Calculated properties

Task: estimate the RPBE result for the LaCuPb(101̄2) surface in P6₃mc, no. 186.
Answer: adsorption energy of atomic carbon at the GGA-RPBE level 2.30 eV